SnGeSi₇C₃ [Cm, no. 8], (001) biaxial strain, ε = -4.5% by DFT-PBEsol → average volume per atom 14.6 Å³ per atom
Cu₁₀AlIn [P6̄2m, no. 189], (0001) biaxial strain, ε = +1% by PET-OMat-S (machine-learned potential) → average volume per atom 13.0 Å³ per atom
ZrTi3S8 [R-3m] by HSE06+D3 → average volume per atom 21.0 Å³ per atom
Pd3CoPtNi5 [Pm], +1.5% biaxial strain in the (001) plane by EAM (force field) → average volume per atom 12.7 Å³ per atom
NaAg₆Sn₂ [P4/mmm, no. 123] by DFT-PBEsol → average volume per atom 20.5 Å³ per atom
MgVBr₆ [R3̄, no. 148] by DFT-r2SCAN → average volume per atom 26.4 Å³ per atom
BeCdHgSe₃ [P3m1, no. 156], (0001) biaxial strain, ε = -1% by DFT-PBEsol → average volume per atom 24.2 Å³ per atom
V₈Pt [I4/mmm, no. 139] by DFT-r2SCAN → average volume per atom 13.4 Å³ per atom
Sn2Sb3O10 [C2/m] by DFT-r2SCAN (remark: doubtful) → average volume per atom 13.4 Å³ per atom
AgAlSnSe₄ [I4̄, no. 82] by DFT-HSE06 → average volume per atom 27.7 Å³ per atom
Mg₅S₄Te [I4̄, no. 82] by DFT (LDA) → average volume per atom 24.1 Å³ per atom
In₂AlAsSb₂ [F222, no. 22], uniaxial strain ∥ [001]: +1% by MACE-MPA-0 (machine-learned potential) → average volume per atom 25.3 Å³ per atom
Mo₃W₃Si₂ [R32, no. 155], (0001) biaxial strain, ε = -1% by HSEsol+SOC → average volume per atom 14.2 Å³ per atom
Mg₂HfGeO₆ [R3, no. 146], R3 chemical order, 46% hetero-pairs by MACE-MPA-0 (machine-learned potential) → average volume per atom 10.9 Å³ per atom
Hf₂Ge [I4/mcm, no. 140] by WC → average volume per atom 18.9 Å³ per atom
FeSn₄ [P4/mcc, no. 124] by PET-OMat-S (machine-learned potential) (remark: doubtful: it relaxed to a cell whose proportions differ from the given one's by over 8%) → average volume per atom 23.7 Å³ per atom